First-principles data

1. alpha-quartz silica [P3221], sulfur–carbon defect pair (S_O–C_Si), charge state 0: r²SCAN avg. Bader charge (2 O sites, 1.9 Å from defect center) -1.39 e, Bader atomic charge at a single O site (distance to defect centre: 2.0 Å) -1.39 e, Bader atomic charge at a single Si site (distance to defect centre: 2.6 Å) 3.11 e, Bader atomic charge at a single Si site (distance to defect centre: 2.9 Å) 3.23 e, Bader atomic charge at a single Si site (distance to defect centre: 3.1 Å) 3.23 e, Bader atomic charge at a single O site (distance to defect centre: 3.2 Å) -1.62 e
2. bare NiSi(010), in the setting Pnma, whose b is the shortest axis, O atom (bonded to Mo, and to Si of the surface) of intact adsorbed MoOCl4, coverage 0.89 per nm²: r2SCAN on r2SCAN+rVV10 geometries (remark: the thin slab distorts; the surface is metastable, as it has a lower form; at best metastable, as a reacted form is lower) ground-state QTAIM charge of O -1.27 e, q_Bader(O) with the core hole (hole charge included) -0.84 e, Bader electrons gained by the adsorbate upon core-hole creation (overestimates the charge transfer) 0.77
3. cassiterite (tin dioxide), vacancy–fluorine defect pair (v_O–F_O), charge state +1: r²SCAN Bader atomic charge at a single O site (distance to defect centre: 5.6 Å) -1.29 e
4. monoclinic hafnium oxide, vacancy–indium defect pair (v_O–In_Hf), charge -1, on the O site with 3 Hf at 2.04 to 2.14 Å, atom: O with 2 Hf at 2.01 to 2.09 Å and 1 In at 2.18 Å, 2.2 Å from the defect: r²SCAN O Bader charge q (ground state) -1.28 e, defect-induced change in the Bader charge on oxygen 0.01 e
5. 4H-SiC [P63mc], O on C's site next to a vacancy of Si, 4H polytype, charge -2, on the Si site with 4 C at 1.88 to 1.89 Å and the C site with 4 Si at 1.88 to 1.90 Å, atom: O with 3 Si at 1.83 Å, part of the defect: r²SCAN O Bader charge q (ground state) -1.67 e
6. Ru(0001)-(2×2) with 0.25 ML of O in hcp sites, O atom (bonded to C, and to Ru of the surface) of intact adsorbed HCOOH, surface concentration Γ = 0.99 nm⁻²: r2SCAN on r2SCAN+rVV10 geometries ground-state QTAIM charge of O -1.20 e, q_Bader(O) with the core hole (hole charge included) -0.74 e, Bader electrons gained by the adsorbate upon core-hole creation (overestimates the charge transfer) 0.58
7. hydroxyl-terminated bixbyite Y2O3(111) with 3.1 bridging OH groups per square nanometer, O atom (in ClMoO2; bonded to Mo, and to Y of the surface; one of 2 alike) of the adsorbed product of the step O-H* + MoO2Cl2 → O-MoO2Cl* + HCl, surface concentration Γ = 0.52 nm⁻²: r2SCAN on r2SCAN+rVV10 geometries (remark: the product may have lower forms; less sure, as electrons probably drifted into a level that the hole pulls down) q_Bader(O) with the core hole (hole charge included) -0.63 e, Bader electrons gained by the adsorbate upon core-hole creation (overestimates the charge transfer) 0.38
8. monoclinic zirconia, oxygen–silicon defect pair (O_i–Si_Zr), charge 0, atom: O with 1 O at 1.46 Å, 1 Si at 1.75 Å and 1 Zr at 2.44 Å, part of the defect: r²SCAN O Bader charge q (ground state) -0.83 e